First-principles data

[optB88-vdW//rev-vdW-DF2] reaction MoH2Cp2* → MoH2(Cp)* + (Cp)* on Mo(110) precovered with 1.7 (Cp) per nm², in-plane cell area 1.75 nm² (remark: the same calculation in rev-vdW-DF2 missed its lab check on clean surfaces' barriers; the clean surface was searched harder than the layer): energy of the transition state less that on the clean surface, both relative to the gas = 0.42 eV
[optB88-vdW//rev-vdW-DF2] reaction Ru(Me-amd)2(CO)2* → Ru(Me-amd)(CO)2* + Me-amd* on Ru(0001) precovered with 13.2 Al per nm², 1.59 nm² cell, Me-amd: N,N'-dimethylacetamidinate (remark: the same calculation in rev-vdW-DF2 missed its lab check on clean surfaces' barriers; the surface itself rearranges; the search may have missed a lower arrangement of the layer; the clean surface was searched harder than the layer; DFT didn't follow the whole path; it binds differently on the clean surface): energy of the transition state less that on the clean surface, both relative to the gas = 2.64 eV